formula  case  functional  remark  result
pristine (111) facet of Ag  ordered monolayer of the carboxylic acid C12H22O2 (R-COOH → RCOO* + ½ H2, R = undec-10-enyl), 3.97 molecules/nm², 2 per cell  r2SCAN+rVV10 on rev-vdW-DF2 geometries  this kind of calculation missed its lab check; such changes were mostly too negative  ΔΦ 0.21 eV
bare Ni(111)  ordered monolayer of the phosphonic acid C12H24F3O3P (R-PO(OH)2 → RPO3H* + ½ H2, R = 12,12,12-trifluorododecyl), 4.81 molecules per nm², 1 per cell  optB88-vdW on rev-vdW-DF2 geometries  this kind of calculation missed its lab check; such changes were mostly too negative; noisy by about 0.05 eV  ΔΦ 0.74 eV
clean rutile TiO₂ (110) surface  ordered monolayer of the alcohol C4H10O (R-OH → RO* + H*, R = butyl, H* on a surface anion), 5.23 molecules/nm², 2 per cell  optB88-vdW on rev-vdW-DF2 geometries  this kind of calculation missed its lab check; sensitive to the slab's thickness; such changes were mostly too negative; not every molecule is bonded to the surface; protons moved, so the layer isn't quite the equation's product  WF shift vs. uncoated substrate (flat-band vacuum-level step) -1.81 eV
bare WC(0001), ending in W  ordered monolayer of the carboxylic acid C11H5F17O2 (R-COOH → RCOO* + ½ H2, R = 1H,1H,2H,2H-perfluorodecyl), 2.28 molecules/nm², 1 per cell  BEEF-vdW on rev-vdW-DF2 geometries  this kind of calculation missed its lab check; such changes were mostly too negative; a carboxylate has bent over, and binds through its carbon too  ΔΦ -0.21 eV
pristine (111) facet of Pt  ordered monolayer of the thiol C6H5F9S (R-SH → RS* + ½ H2, R = 1H,1H,2H,2H-perfluorohexyl), 3.75 molecules/nm², 1 per cell  optB88-vdW on rev-vdW-DF2 geometries  this kind of calculation missed its lab check; such changes were mostly too negative; noisy by about 0.05 eV  ΔΦ -0.34 eV
bare (110)-oriented NiAl surface  ordered monolayer of the thiol C6HF5S (R-SH → RS* + ½ H2, R = pentafluorophenyl), 4.33 molecules/nm², 2 per cell  optB88-vdW on rev-vdW-DF2 geometries  this kind of calculation missed its lab check; such changes were mostly too negative; noisy by about 0.05 eV  ΔΦ 0.16 eV
pristine m-HfO₂(1̄11)  ordered monolayer of the phosphonic acid C7H9O3P (R-PO(OH)2 → RPO3H* + H*, R = benzyl, H* on a surface anion), 4.58 molecules/nm², 2 per cell  rev-vdW-DF2  this kind of calculation missed its lab check; such changes were mostly too negative; a proton has passed between the heads, so the equation gives their average form  WF shift vs. uncoated substrate (flat-band vacuum-level step) -1.19 eV
pristine (111) facet of Rh  ordered monolayer of the carboxylic acid C7H6O2 (R-COOH → RCOO* + ½ H2, R = phenyl), 4.02 molecules/nm², 2 per cell  optB88-vdW on rev-vdW-DF2 geometries  this kind of calculation missed its lab check; such changes were mostly too negative; noisy by about 0.05 eV  ΔΦ -1.62 eV
Si(111) surface whose outermost atoms are each bonded to one terminal H  ordered monolayer of the alkene C9H10 (Si-H* + R-CH=CH2 → Si-CH2CH2R*, R = benzyl), 3.91 molecules/nm², 2 per cell  optB88-vdW on rev-vdW-DF2 geometries  this kind of calculation missed its lab check; such changes were mostly too negative  WF shift vs. uncoated substrate (flat-band vacuum-level step) -0.65 eV
pristine m-ZrO₂(1̄11)  ordered monolayer of the thiol C4H10S (R-SH → RS* + H*, R = butyl, H* on a surface anion), 4.51 molecules/nm², 2 per cell  rev-vdW-DF2  this kind of calculation missed its lab check; such changes were mostly too negative; protons moved, so the layer isn't quite the equation's product  WF shift vs. uncoated substrate (flat-band vacuum-level step) -1.39 eV
hydroxylated α-Al₂O₃(11̄02) with 4.1 terminal and 4.1 bridging OH per nm²  ordered monolayer of the silanetriol C8H20O3Si (O-H* + R-Si(OH)3 → O-Si(OH)2R* + H2O, R = octyl), 4.11 molecules/nm², 1 per cell  r2SCAN+rVV10 on rev-vdW-DF2 geometries  this kind of calculation missed its lab check; such changes were mostly too negative; the silanes aren't cross-linked; protons moved, so the layer isn't quite the equation's product  WF shift vs. uncoated substrate (flat-band vacuum-level step) 0.98 eV
pristine (111) facet of Al  ordered monolayer of the carboxylic acid C13H10O2 (R-COOH → RCOO* + ½ H2, R = biphenyl-4-yl), 3.63 molecules/nm², 1 per cell  rev-vdW-DF2  this kind of calculation missed its lab check; such changes were mostly too negative; a thicker slab binds a little more weakly  ΔΦ -1.25 eV
clean wurtzite ZnO(101̄0)  ordered monolayer of the alcohol C8H18O (R-OH → RO* + H*, R = octyl, H* on a surface anion), 3.98 molecules/nm², 2 per cell  rev-vdW-DF2  this kind of calculation missed its lab check; such changes were mostly too negative; protons moved, so the layer isn't quite the equation's product  WF shift vs. uncoated substrate (flat-band vacuum-level step) -0.97 eV
pristine (111) facet of Ir  ordered monolayer of the carboxylic acid C7H6O2 (R-COOH → RCOO* + ½ H2, R = phenyl), 4.49 molecules/nm², 2 per cell  BEEF-vdW on rev-vdW-DF2 geometries  this kind of calculation missed its lab check; such changes were mostly too negative  ΔΦ -2.18 eV
bare (101̄0)-oriented GaN surface  ordered monolayer of the carboxylic acid C11H5F17O2 (R-COOH → RCOO* + H*, R = 1H,1H,2H,2H-perfluorodecyl, H* on a surface anion), 2.03 molecules/nm², 1 per cell  r2SCAN+rVV10 on rev-vdW-DF2 geometries  this kind of calculation missed its lab check; such changes were mostly too negative  WF shift vs. uncoated substrate (flat-band vacuum-level step) -0.38 eV
clean rutile GeO₂ (110) surface  ordered monolayer of the amine C4H11N (R-NH2 → RNH2*, R = butyl), 3.74 molecules/nm², 2 per cell  optB88-vdW on rev-vdW-DF2 geometries  this kind of calculation missed its lab check; sensitive to the slab's thickness; such changes were mostly too negative  WF shift vs. uncoated substrate (flat-band vacuum-level step) -3.25 eV